Calculated properties

β-SiC, zinc in an interstitial position (Zn$_{i}$), q = +2, without phonon-carrier scattering | HSE06 (partly with r²SCAN force constants) + T-matrix and Boltzmann transport (remark: the same calculation in r2SCAN missed its lab check on dopants that give free carriers; the defect's scattering is probably a little low; may not be converged in the phonon mesh) | concentration of defects at which the phonon thermal conductivity at room temperature falls by 10% 2.3e+18 cm⁻³ | concentration of defects at which the phonon thermal conductivity at room temperature falls by 50% 4.8e+19 cm⁻³
AlN, molybdenum dopant on an aluminum site (Mo$_{Al}$), +3 charge state, excluding phonon scattering by free carriers, isotropic average | r²SCAN + T-matrix and Boltzmann transport (remark: this method missed its lab check on dopants that give free carriers; the defect's scattering is probably a little low) | concentration of defects at which the phonon thermal conductivity at room temperature falls by 10% 3.2e+18 cm⁻³ | concentration of defects at which the phonon thermal conductivity at room temperature falls by 50% 4.3e+19 cm⁻³
ZnInGaO$_{4}$ (R3m, rhombohedral), aluminum dopant on a gallium site (Al$_{Ga}$), ordered structure, neutral defect, directionally averaged | r²SCAN + T-matrix and Boltzmann transport (remark: this method missed its lab check; the real, disordered material conducts heat much less well) | concentration of defects at which the phonon thermal conductivity at room temperature falls by 10% 4.3e+20 cm⁻³
zincblende GeSi (F-43m, cubic), tungsten in an interstitial position (W$_{i}$), modeled as ordered, uncharged defect | PBEsol (partly with r²SCAN force constants) + T-matrix and Boltzmann transport (remark: the same calculation in r2SCAN missed its lab check; from a small supercell, whose images affect the defect strongly; the real, disordered material conducts heat much less well; the force constants are rough) | concentration of defects at which the phonon thermal conductivity at room temperature falls by 10% 1.7e+18 cm⁻³ | concentration of defects at which the phonon thermal conductivity at room temperature falls by 50% 2.5e+19 cm⁻³
MgO, barium dopant on a magnesium site (Ba$_{Mg}$), electrically neutral | HSE06 (partly with r²SCAN force constants) + T-matrix and Boltzmann transport (remark: the same calculation in r2SCAN missed its lab check) | concentration of defects at which the phonon thermal conductivity at room temperature falls by 10% 1.3e+19 cm⁻³ | concentration of defects at which the phonon thermal conductivity at room temperature falls by 50% 1.9e+20 cm⁻³
GaAs, strontium dopant on a gallium site (Sr$_{Ga}$), q = -1, Sr relaxed off-site, no electron–phonon scattering | HSE06 (partly with r²SCAN force constants) + T-matrix and Boltzmann transport (remark: the same calculation in r2SCAN missed its lab check on dopants that give free carriers; the defect's scattering is probably a little low; from a small supercell, whose images affect the defect strongly) | concentration of defects at which the phonon thermal conductivity at room temperature falls by 10% 2.2e+18 cm⁻³ | concentration of defects at which the phonon thermal conductivity at room temperature falls by 50% 4.9e+19 cm⁻³
alpha-Al$_{2}$O$_{3}$, tungsten dopant on an aluminum site (W$_{Al}$), +3 charge state, excluding phonon scattering by free carriers, isotropic average | PBEsol (partly with r²SCAN force constants) + T-matrix and Boltzmann transport (remark: the same calculation in r2SCAN missed its lab check on dopants that give free carriers; the defect's scattering is probably a little low) | concentration of defects at which the phonon thermal conductivity at room temperature falls by 10% 1.1e+19 cm⁻³ | concentration of defects at which the phonon thermal conductivity at room temperature falls by 50% 1.7e+20 cm⁻³
Si, substitutional tungsten atom (W$_{Si}$), charge q = 0, 2S = 2 | HSE06 (partly with r²SCAN force constants) + T-matrix and Boltzmann transport (remark: the same calculation in r2SCAN missed its lab check; leaves out scattering by the defect's spin or reorientation; from a small supercell, whose images affect the defect strongly) | concentration of defects at which the phonon thermal conductivity at room temperature falls by 10% 1.5e+18 cm⁻³ | concentration of defects at which the phonon thermal conductivity at room temperature falls by 50% 3.6e+19 cm⁻³
beta-Ga2O3 (C2/m), Sc on Ga's site, octahedral Ga site, neutral, averaged over directions | PBEsol (partly with r²SCAN force constants) + T-matrix and Boltzmann transport (remark: the same calculation in r2SCAN missed its lab check) | concentration of defects at which the phonon thermal conductivity at room temperature falls by 10% 4.1e+20 cm⁻³